## Ba2RhAu3Sn4 [P-4m2]
r2SCAN results
Sn 5s orbital occupancy per atom: 1.6
mean energy of the filled tin 5s states measured from the Fermi level: -7.41 eV
Sn 5p orbital occupancy per atom: 3.0
mean energy of the filled tin 5p states measured from the Fermi level: -2.91 eV

## tetragonal Y2Ni3RuGa4 [P-4m2]
r2SCAN results
Y 4d orbital occupancy per atom: 2.0
mean energy of the filled yttrium 4d states measured from the Fermi level: -2.61 eV
Ni 3d orbital occupancy per atom: 8.9
mean energy of the filled nickel 3d states measured from the Fermi level: -1.90 eV
Ru 4d orbital occupancy per atom: 7.5
mean energy of the filled ruthenium 4d states measured from the Fermi level: -2.08 eV

## orthorhombic Ho2NiGe6 [Amm2]
r2SCAN results
Ge 4p orbital occupancy per atom: 2.7
mean energy of the filled germanium 4p states measured from the Fermi level: -3.43 eV

## tetragonal Sr2Pt4AlGe3 [P-4m2]
r2SCAN results
Ge 4p orbital occupancy per atom: 3.0
mean energy of the filled germanium 4p states measured from the Fermi level: -3.70 eV